r2SCAN+rVV10 run on hydroxylated α-cristobalite SiO2(101) (single silanols, 4.9 OH/nm²), surface O atom (bonded to Si, and to Al of the adsorbate; 0.4 Å below the adsorbate-free surface's top heavy atom) beside the adsorbed product of the step Al-O-H* + Hf(NMe2)4 → Al-O-Hf(NMe2)3* + HNMe2 (earlier: AlMe3 monomer binds at O-H and loses Me as CH4, then H2O replaces the grafted group's Me with OH, releasing CH4 (twice)), at a coverage of 0.61/nm² (remark: the product may have lower forms) finished: d(O–Si) = 1.59 Å, length of the O-Al bond to the adsorbed species = 1.72 Å